Simulation summary

Compound	Space group	System	Theory	Surface energy [J/m²]
orthorhombic YCoO<sub>3</sub>	-	(001) surface, non-spin-polarized	r2SCAN meta-GGA	1.80
tetragonal Nb<sub>3</sub>Si	I-4	(321) surface	r2SCAN meta-GGA	2.44